DFT results

Formula, Symmetry, Method, Re(ε) at 633 nm, ε2 at 633 nm
intermetallic Mg₆Rh₅Sn, Immm, r2SCAN, -12, 17
ordered Y₃CTe₀.₅Se₁.₅, C2/m, r2SCAN, 6.9, 4.5
intermetallic Pt₂ZnGa₄, R3̄m, r2SCAN, -12, 11
intermetallic Hf₂Cd, I4/mmm, r2SCAN, -0.51, 26
intermetallic SrPt₂ZnAl, I4̄m2, r2SCAN, -9.0, 16
intermetallic NiAu₂Bi₄, R3̄m, r2SCAN+rVV10, -15, 25
YV₆Sn₂Ge₄ (yttrium vanadium tin germanide), P6/mmm, r2SCAN, 3.4, 16
intermetallic CaCu₃In₂, Cmcm, r2SCAN, -9.6, 20
Pd2Ag, I4/mmm, r2SCAN, -10, 17
intermetallic Sr₂LaAg₆, P6/mmm, r2SCAN, -9.1, 13
Sc₂MgCoC (scandium magnesium cobalt carbide), P4/mmm, r2SCAN, 2.4, 16
Ti2TcGa, P4/mmm, r2SCAN, 19, 25
intermetallic LuPdIn, P6̄2m, r2SCAN, -2.0, 17
intermetallic LaAuZn₂Al, Imm2, r2SCAN, -5.0, 15
intermetallic ZrZnGa, Pnma, r2SCAN, 7.3, 19
ordered Hf₀.₅Zr₀.₅Al, P4/mmm, r2SCAN, 1.1, 16
intermetallic ScMgInGa, Pmmm, r2SCAN, -4.9, 34
Sr₂Pd₇ZnP₃ (strontium palladium zinc phosphide), I4̄m2, r2SCAN, 0.93, 15
intermetallic Sr₂Ni₃PtSn₄, P4̄m2, r2SCAN, -5.6, 10
Nb₂NiSe₅ (niobium nickel selenide), Cmcm, r2SCAN+rVV10, 3.3, 12
intermetallic ErHg₂, P6/mmm, r2SCAN, -5.0, 18
Pd2Te3, R-3c, r2SCAN+rVV10, -4.3, 21
KMnTc₂O₈ (potassium manganese technetium oxide), P3̄m1, r2SCAN, 3.2, 3.5
TlMo6S8, R-3, r2SCAN, 17, 8.5
SrZrP₂ (strontium zirconium phosphide), R3̄m, r2SCAN, 3.5, 14
Cu₅As (copper arsenide), P6̄2m, r2SCAN, -9.8, 25
Pd2HfGe, Cmcm, r2SCAN, 4.2, 20
intermetallic ScPd₂Au₆, C2/m, r2SCAN, -3.0, 19
intermetallic Ca₂Pd₃Al₉, Cmcm, r2SCAN, 8.3, 33
CuPtSe4, C2/m, r2SCAN+rVV10, -9.1, 24
Sr2Pt3Zn4Ga, P-4m2, r2SCAN, -11, 17
BaPd₂InSb (barium palladium indium antimonide), P4/nmm, r2SCAN, -6.7, 8.2